formula & space group & functional & result \\
\hline
Dy$_2$BC & No. 12 & r²SCAN, with independent particles & film extinction coefficient at 193 nm 1.41; index of refraction of the film at 193 nm 1.81; thickness for OD 3 at 193 nm 76 nm \\
Bi$_3$AsTe$_6$ & No. 160 & r²SCAN with the gap of HSE06, with independent particles & film extinction coefficient at 193 nm 1.13; index of refraction of the film at 193 nm 1.17 \\
YTiN2 & R-3m & r²SCAN, with independent particles & film extinction coefficient at 193 nm 1.94; index of refraction of the film at 193 nm 2.35; thickness for OD 3 at 193 nm 53 nm \\
Ho$_2$Mo$_2$C$_3$ & No. 12 & r²SCAN, with independent particles & film extinction coefficient at 193 nm 2.02; index of refraction of the film at 193 nm 1.72; thickness for OD 3 at 193 nm 53 nm \\
GdNiSb & F-43m & r²SCAN with the gap of HSE06, with independent particles & film extinction coefficient at 193 nm 2.53; index of refraction of the film at 193 nm 1.83; thickness for OD 3 at 193 nm 42 nm \\
LuMoC$_2$ & No. 166 & r²SCAN, with independent particles & film extinction coefficient at 193 nm 2.29; index of refraction of the film at 193 nm 1.79; thickness for OD 3 at 193 nm 47 nm \\
Zr$_2$Cd & No. 139 & r²SCAN, with independent particles & film extinction coefficient at 193 nm 2.08; index of refraction of the film at 193 nm 1.21; thickness for OD 3 at 193 nm 54 nm \\
GdIr3B2 & P6/mmm & r²SCAN, with independent particles & film extinction coefficient at 193 nm 1.87; index of refraction of the film at 193 nm 2.19; thickness for OD 3 at 193 nm 56 nm \\
SrCdBi$_2$ & No. 139 & r²SCAN+rVV10, with independent particles & film extinction coefficient at 193 nm 1.84; index of refraction of the film at 193 nm 0.82 \\
Y$_2$AuGa$_3$ & No. 156 & r²SCAN, with independent particles & film extinction coefficient at 193 nm 2.16; index of refraction of the film at 193 nm 1.09; thickness for OD 3 at 193 nm 52 nm \\
Th4Co3Sb8 & P-4m2 & r²SCAN+rVV10, with independent particles & film extinction coefficient at 193 nm 2.20; index of refraction of the film at 193 nm 1.55 \\
Zr$_2$PdSb$_3$ & No. 115 & r²SCAN+rVV10, with independent particles & film extinction coefficient at 193 nm 2.22; index of refraction of the film at 193 nm 1.43 \\